With MACE-MPA-0 (machine-learned potential), we obtain for CrTiSi2C4 in P3m1 an average volume per atom of 11.2 Å^3/atom.